First-principles data

KBr$_{2}$F [Pmc2$_{1}$], gap: HSE06, wavelength: 589, thickness: 500 by r2SCAN with independent particles and HSE06's gap, where absorption reaches 1 per μm (remark: 0.75 eV above the gap) → E(α = 1 μm⁻¹) 3.89 eV
KGeSiH [P-3m1] by r2SCAN with independent particles and r2SCAN's gap, where absorption reaches 1 per μm → E(α = 1 μm⁻¹) 1.89 eV
BaTeO3 [P21/m] by an independent-particle absorption spectrum (r2SCAN, shifted to HSE06's gap) → E(α = 1 μm⁻¹) 3.90 eV, high-frequency dielectric constant ε$_{∞}$ in the independent-particle approximation 3.77, Abbe no. 24.0, spread in the absorption edge across light polarizations 0.77 eV, absorption coefficient at 240 nm 29.78 per μm, calculated absorption onset relative to the band gap 0.01 eV
Sr$_{2}$AgPBr$_{2}$ [R-3m] by r2SCAN+rVV10 with independent particles and HSE06's gap, where absorption reaches 1 per μm (remark: by direct transitions alone, 0.05 eV above the indirect gap) → E(α = 1 μm⁻¹) 1.41 eV
Ba$_{3}$Zn$_{2}$As$_{2}$O$_{2}$ [R-3m] by r2SCAN with independent particles and r2SCAN's gap, where absorption reaches 1 per μm (remark: by direct transitions alone, 0.98 eV above the indirect gap) → E(α = 1 μm⁻¹) 1.46 eV
Rb$_{2}$Zn$_{2}$O$_{3}$ (rubidium zinc oxide) [Pbam], gap: HSE06, wavelength: 589, thickness: 500 by r2SCAN with independent particles and HSE06's gap, where absorption reaches 1 per μm → E(α = 1 μm⁻¹) 2.75 eV
AgLaOTe [P4/nmm] by r2SCAN with independent particles and r2SCAN's gap, where absorption reaches 1 per μm → E(α = 1 μm⁻¹) 2.12 eV
NaHS [R3m] by r2SCAN with independent particles and r2SCAN's gap, where absorption reaches 1 per μm → E(α = 1 μm⁻¹) 3.94 eV